DFT results

| crystal | space group | system | theory | remark | ballistic conductance per unit area across the (0001) plane [×10¹⁵ S/m²] | ballistic conductance per unit area across the (10-10) plane [×10¹⁵ S/m²] | ballistic conductance per unit area across the (11-20) plane [×10¹⁵ S/m²] | ballistic conductance per unit area across the (10-11) plane [×10¹⁵ S/m²] |
|---|---|---|---|---|---|---|---|---|
| LuHCl | R-3m | r²SCAN geometry | HSE06 | without dispersion, so weakly bound layers or chains may lie too far apart | 0.0181 | 0.102 | 0.102 | 0.101 |